Simulation summary

At the r²SCAN+rVV10 level, gamma-brass Cu5Zn8 shows a degree of elongation of the equilibrium particle shape of 1, a flatness of the minimum-surface-energy crystal shape of 1, an average surface energy of the equilibrium crystal shape of 1.672 J m-2, a formation energy of a 5 nm nanoparticle of 0.035 eV atom⁻¹ and a sphericity of the equilibrium crystal shape of 0.97.

At the DFT-r2SCAN level, ferroelectric perovskite CdTiO3 [Pna21, no. 33] shows a ΔH_f of -2.5 eV atom⁻¹. In experiments on CdTiO3 (phase not stated), the formation enthalpy is -1231 kJ/mol (298 K).